Ra3CaO4 (Cmmm) | optPBE-vdW | frequency of the lowest Γ-point optical mode (negative values denote imaginary frequencies) -127.4 cm-1